Computed values

Formula	Symmetry	Theory	Heat of formation [eV atom⁻¹]
BaCa₃O₄	Pm3̄m	r2SCAN	-2.92